Simulation summary

Crystal	Case	Functional	Remark	Result
gas-phase reaction of (acac)Ir(cod) with SiH₂Cl₂ to form Ir(SiHCl₂)(cod) and enolic acetylacetone	Hacac: acetylacetone (enol), acac: acetylacetonate, cod: 1,5-cyclooctadiene	PW6B95-D3(BJ)//ωB97X-D3(BJ)	not checked against measurements	298 K enthalpy of the transition structure for elementary step 1 of 2 on the singlet PES relative to infinitely separated reactants 0.5 kJ mol⁻¹
clean C54 TiSi₂(001) surface	surface Ti atom (bonded to 7 Si, and to Br of the adsorbate; level with the adsorbate-free surface's top heavy atom) beside adsorbed atomic Br, surface concentration Γ = 0.64 nm⁻²	RPBE ΔSCF on r2SCAN+rVV10 geometries	its lab check passed, but had no case like this; the thin slab distorts; the surface is metastable, as it has a lower form; includes a rearrangement of the slab; a bond of the surface opens	titanium 2p3/2 core-electron binding energy shift (ΔCEBE) from the same level in the substrate 0.60 eV
outward diffusion of S at the Si-terminated PtSi(011) surface	axes b < a < c, 1.3 S atoms/nm², from its most stable site up to 2.37 Å deep to that on the surface	r2SCAN+rVV10 + harmonic transition-state theory on rescaled rev-vdW-DF2 geometries and vibrations	not checked against measurements; a host atom moved far off its site; metastable, as a structure with a displaced host atom lies lower; the saddle leads to a state with a displaced host atom	decadic logarithm of the 200 °C rate coefficient in s⁻¹ 12.2; decadic logarithm of the 300 °C rate coefficient in s⁻¹ 12.4; decadic logarithm of the 400 °C rate coefficient in s⁻¹ 12.5
a-SiO₂ with 4.1 surface OH sites per nm²	band of the wag of CH2 bonded to C and N (mixed with the umbrella of CH3 bonded to C; 2 modes per cell) at the reacting site after the step O-H* + SiMe3(NEt2) → O-SiMe2(NEt2)* + CH4, 1.5 nm² per periodic cell	r2SCAN+rVV10	such values missed their lab check in r2SCAN+rVV10; one small patch, and a learned potential made the glass; the product may have lower forms	lower end of the band's harmonic frequency range 1375 cm-1; harmonic vibrational frequency of the band's highest mode 1401 cm-1
the aqueous reaction H2O + H10Si5 (SMILES [SiH2]1[SiH2][SiH2][SiH2][SiH2]1) → SiH2(OH)(SiH2SiH2SiH2SiH3)	undissociated molecules at 1 mol/L in pure water, no explicit solvent	ωB97M-V/C-PCM//B3LYP-D4	checked against only a few measurements	ΔG_rxn at 25 °C -54.6 kJ mol⁻¹
bixbyite indium oxide	technetium-on-indium substitution, charge +2, spin 1, on the In site with 6 O at a mean 2.19 Å, about C2 symmetry, nucleus: In with 6 O at 2.10 to 2.32 Å, 3.87 Å from the atom with the most spin, mean of 2 alike	r2SCAN on HSE06 geometries	-	CQ(¹¹⁵In) -163 MHz; Voronoi atomic spin population ρ 0.001 electrons
reaction Al(N(CH3)2)Cl2* → AlCl2* + N(CH3)2* on Al/Cu-terminated θ-CuAl2(101)	-	harmonic transition-state theory on r2SCAN+rVV10//rev-vdW-DF2	the same calculation in rev-vdW-DF2 missed its lab check on barriers	log10(kf/s⁻¹) at 200 °C 6.8; log10(kf/s⁻¹) at 300 °C 7.9; log10(kf/s⁻¹) at 400 °C 8.7; log10(k_rev/s⁻¹) at 300 °C, per site at unit coverages 11.3; log10 of the reactive uptake coefficient per gas-surface collision at T = 300 °C 0.0
aqueous oxidation of the Ge-H bond of GeH₃-H by H₂O₂ with F⁻	3 additional explicit water molecules, 1 M preassociated etchant, single-step oxidation	ωB97M-V/SMD//B3LYP-D4	this method missed its lab check; probably too high, as this functional overestimates saddles with a long O-O bond	TS free energy vs. isolated reactants (Ge-O and H-O made, Ge-H and O-O broken, with H transfer) at 25 °C 165.3 kJ mol⁻¹
pre-reaction complex of the gas-phase protolysis Ti(CH₃)Cl₃ + (CH₃)₂NNH₂ → Ti(CH₃N(CH₃)NH)(CH₃)Cl₂ + HCl	singlet spin state	r2SCAN-D4//ωB97X-D3(BJ)	not checked against measurements	enthalpy at 298 K with respect to the infinitely separated reactants -60.1 kJ mol⁻¹
GaN (gallium nitride)	tin-on-gallium substitution complexed with an iron-on-gallium substitution, charge +1, spin 5/2, about Cs symmetry, nucleus: N with 2 Ga at 1.96 Å, 1 Fe at 1.99 Å and 1 Sn at 2.04 Å, 1.99 Å from the atom with the most spin	r2SCAN on HSE06 geometries	in a test radical the isotropic part was over 25% off the all-electron value	¹⁴N isotropic hyperfine coupling constant 6.52 MHz; ¹⁴N anisotropic hyperfine constant b (A∥ = a + 2b) 1.02 MHz
F-terminated wurtzite ZnO(101̄0) with 11.9 F/nm²	ligand transfer F* + Ga(NMe2)3 → NMe2* + GaF(NMe2)2, which hands NMe2 to a top Zn atom (originally bonded to 4 F and 1 O), 1.34 nm² slab cell	RPBE//r2SCAN+rVV10	r2SCAN+rVV10 missed its lab check on barriers; a higher saddle may lie on the way; a more strongly bound state lies off this path; the path was followed in a higher electronic state; the surface is metastable, as it has a lower form	Ea,overall (largest rise from any state to a later one, incl. desorption) 2.10 eV
free-standing (101) slab of polar orthorhombic (Pca21) Hf₀.₅Zr₀.₅O₂ with 8 cation layers	polar axis ∥ c, Hf–Zr alternating planes, +1.5% biaxial strain, 1(OH⁻ on +P face + H⁺ on −P face) per 38 Å²	HSE06 on r2SCAN+rVV10 geometries	not checked against measurements; sensitive to the arrangement of H; the k-mesh can miss a band edge	ionization potential of the positively poled surface 7.68 eV; ionisation energy at the polarisation's negative face 5.93 eV; electron affinity of the positive polar surface 3.14 eV; electron affinity χ of the negatively poled surface 1.39 eV; calculated band gap (counting any surface states) 4.5 eV
single Mo adatom on the Al(111) surface whose outermost layer is one-quarter Bi	-	RPBE	the same calculation in r2SCAN+rVV10 missed its lab check on metal adatoms; the adatom is metastable, as it's lower once it enters or rearranges the surface; the adatom is partly embedded, or the surface buckles under it; the added element's arrangement is assumed	adatom adsorption energy, E_ads = E(slab+atom) − E(slab) − E(atom) -3.790 eV
OH-terminated m-HfO₂(1̄11) (terminal OH: 2.3 nm⁻², bridging OH: 2.3 nm⁻²)	Ru atom (in a molecule with no bond to the surface; bonded to 10 C) of intact adsorbed Ru(EtCp)2, surface concentration Γ = 0.76 nm⁻²	r2SCAN ΔSCF on r2SCAN+rVV10 geometries	not checked against measurements; less sure for a transition metal in a compound	core-level Ru 3d5/2 binding-energy shift (relative to Ru bonded to 10 C in gaseous Ru(EtCp)2) -0.28 eV; initial-state part of the Ru 3d5/2 shift (relative to Ru bonded to 10 C in gaseous Ru(EtCp)2) 0.57 eV; final-state (screening) part of the Ru 3d5/2 shift (relative to Ru bonded to 10 C in gaseous Ru(EtCp)2) -0.85 eV
a CuInP2S6-type monolayer of AgLaP2Se6	relaxed from a polar start, dipole pointing down	r2SCAN+rVV10	this method missed its lab check; another form is lower than the polar one	out-of-plane displacement of the mobile cation from the layer midplane, positive upward 0.735 Å
Cu diffusion along the Σ3 (112)[1-10] symmetric tilt grain boundary in fcc Rh	-	RPBE	the same calculation in r2SCAN missed its lab check	total activation energy for diffusion along [11̄0] 2.23 eV; total activation energy for diffusion along [111̄] 2.30 eV; change in diffusion activation energy from bulk to boundary (direction of lowest activation energy) -0.98 eV; segregation-corrected activation energy difference, Qgb + E_seg − Q_bulk (easiest direction) -1.10 eV